In3Pd5Ba2 [Ibam, no. 72] / DFT (r2SCAN) / density of states at the Fermi energy: 0.44 per eV per atom